Calculated properties

| compound | system | method | remark | initial-state term of ΔEB(N 1s) relative to N bonded to N in gaseous N2O [eV] |
|---|---|---|---|---|
| monoclinic HfO2(-111) hydroxylated to 2.3 bridged and 2.3 terminal OH groups/nm² | N atom (bonded to N) of intact adsorbed N2O, areal coverage of 0.76 per square nanometer | r2SCAN ΔSCF on r2SCAN+rVV10 geometries | not checked against measurements | 0.68 |